At the GGA-PBE level, CdNiO$_{2}$ (space group P3m1) (remark: doubtful: it includes the strain energy of another functional's geometry) shows a formation energy from the elements of -0.6 eV/atom.